With r2SCAN meta-GGA, we obtain for Y<sub>8</sub>Pt<sub>8</sub>O<sub>27</sub> (space group Pmm2, #25) an ion-clamped dielectric constant (r²SCAN) of 9.04.
Calculations on SrN<sub>2</sub> (space group I4/mmm, #139) with r2SCAN meta-GGA yield a ΔH<sub>f</sub> of -0.65 eV/atom.
Calculations on Ga11Ti2V11O48 (space group P1) with r2SCAN meta-GGA yield a ρ<sub>calc</sub> of 5.16 g/cm³, an energy above the convex hull of competing phases of 39 meV atom⁻¹ and a crystal binding energy relative to isolated atoms of 5.55 eV/atom.
With r2SCAN+U, with HSE06's ε∞, we obtain for MoPO4 (space group No. 63) a maximum phonon frequency ω<sub>max</sub> at Γ (with NAC) of 1206 cm^-1.